Simulation summary

Crystal  System  Method  Remark  Adsorption energy for molecular (undissociated) adsorption, negative if favorable [eV]
methylated a-SiO2 (SiOCH model) with 2.8 Si-CH3 and 1.4 OH per nm²  Co(CO)3(NO) adsorbed on a full inhibitor layer of (dimethylamino)trimethylsilane (bound by SiMe3(NMe2) + H* → SiC3H9* + C2H7N; 0.7 per nm²), 1.45 nm² of surface per supercell  rev-vdW-DF2//r2SCAN+rVV10  not checked against measurements; one patch of a glass that a learned potential made; the slab may have a lower form  -0.41
chlorinated monoclinic HfO2(-111), with 2.3 terminal Cl and 6.9 bridging Cl per nm²  bis(ethylbenzene)molybdenum adsorbed, 1.31 nm² cell  HSE06-D3(BJ)//r2SCAN+rVV10  not checked against measurements; an electron probably moves on adsorption; includes the strain of a crowded layer; its electronic state is in doubt  -0.95
clean (100) surface of TiN  (cyclopentadienyl)indium adsorbed on a full inhibitor layer of butanethiol (bound by BuSH → C4H9S* + ½ H2; 5.6 per nm²), 1.78 nm² of surface per supercell  r2SCAN+rVV10  not checked against measurements; the reference layer relaxed to a lower form  -0.27